First-principles data

- AgAl5 (C2/m): DFT (PBE) lattice parameter a 14.88 Å, b 2.904 Å, c-axis length 4.908 Å, mass density 4.018 g cm⁻³, mean nearest-neighbour (NN) spacing 2.837 Å, β (conventional cell) 108.9 deg
- GaAlNP (Pmm2), Sn substituting for Ga, 1 in 8: DFT (PBE) lattice parameter a 3.518 Å, b 3.621 Å, c-axis length 4.962 Å, mean dopant–neighbour distance over the 4 closest atoms 2.334 Å, relative change in volume per atom 1.877 %
- monoclinic Al5GaNP2As3 (Cm), Sb_P defect (site 2 of 2), 1-in-6 replacement: DFT (r2SCAN) lattice parameter a 14.22 Å, b 3.873 Å, c-axis length 9.163 Å, mean dopant–neighbour distance over the 4 closest atoms 2.549 Å, relative change in volume per atom 2.269 %
- hcp Cu (P63/mmc), under -1.2% of biaxial strain in the (0001) plane: DFT (PBEsol) lattice parameter a 2.501 Å, c-axis length 4.169 Å